First-principles data

Formula, Case, Method, Remark, "Energy of the proposed path's top less that on the clean surface, both relative to the gas [eV]"
reaction SiH4* → SiH3* + H* on Si-terminated MnP-type RhSi(011) (axes b < a < c) precovered with 4.4 PF3 per nm², 1.58 nm² cell, RPBE//rev-vdW-DF2, no saddle was found on the path; it binds differently on the clean surface, 0.45